With RPBE on r²SCAN geometries, we obtain for Sn diffusion via vacancies in dimolybdenum carbide (Mo2C) (Pbcn) (replacing molybdenum, paired with a molybdenum vacancy, axes a < c < b, rich limits from the pure elements or spontaneous vacancy formation, competing compounds not considered) (remark: the same calculation in r2SCAN missed its lab check; diffusion in real samples may be far faster) an activation energy of diffusion with equilibrium vacancies, Mo-rich of 4.84 eV and an activation energy of diffusion with equilibrium vacancies, C-rich of 4.57 eV.

Calculations on the reaction NH3(g) → N(surface) + 3/2 H2(g) on initially bare Al(100), after adsorbing 18.9 N per nm² (1.27 nm² cell) with rev-vdW-DF2//r²SCAN+rVV10 (remark: r2SCAN+rVV10 missed its lab check; a rebuilt layer, which a real surface needn't reach) yield a mean reaction energy between zero coverage and this coverage of -1.47 eV.